First-principles data

formula	space group	functional	incompressibility [GPa]
TiV5B8	P-4m2	r²SCAN	287